{"formula": "Bi2MnTe4 (manganese bismuth telluride)", "sg": "R-3m", "xc": "HSE06, corrected for spin-orbit coupling", "formation energy from the elements [eV atom⁻¹]": -0.3}